First-principles data

In experiments on Cu0.8Au0.2 (alloy), the mean surface energy is 1.16 J/m² (1123 K).
Q: What does OFR2 give for Cu₄Au (110) (space group I4/mmm, no. 139) (t_film = 5.8 Å) (remark: doubtful: it includes the strain energy of another functional's geometry)?
A: The surface energy σ is 1.5 J m⁻².

Task: estimate the LAK result for InAgSeTe (010) (space group Cc, no. 9) (t_film = 13.3 Å) (remark: doubtful: it includes the strain energy of another functional's geometry).
Answer: surface energy σ 0.3 J m⁻²

Q: What does rMS-RPBEl give for the (010) surface of MgNiIn (space group Pnma) (10.7 Å film) (remark: doubtful: it includes the strain energy of another functional's geometry)?
A: The surface energy σ is 1.0 J m⁻².

Q: What does hybrid DFT (HSE06) give for ZnCuLa₄ (110) (space group P4/mmm, no. 123) (t_film = 10.5 Å) (remark: doubtful: it includes the strain energy of another functional's geometry)?
A: The surface energy σ is 0.8 J m⁻².

Q: What does DFT-PBEsol give for Zn₂HgTe₃ (010) (space group Imm2, no. 44) (t_film = 6.6 Å)?
A: The surface energy σ is 0.3 J m⁻².

Q: What does PET-OMAD-S (machine-learned potential) give for ZnAuLaCa (110) (space group F-43m, no. 216) (t_film = 5.2 Å)?
A: The surface energy σ is 0.7 J m⁻².

Task: estimate the hybrid DFT (HSE06) result for Sc₂O (001) (space group I4₁/amd, no. 141) (t_film = 12.0 Å) (remark: doubtful: it includes the strain energy of another functional's geometry).
Answer: surface energy σ 1.2 J m⁻²

Task: estimate the DFT (r2SCAN) result for the (11-20) surface of RuO3 (space group P6322) (11.8 Å film).
Answer: surface energy σ 0.7 J m⁻²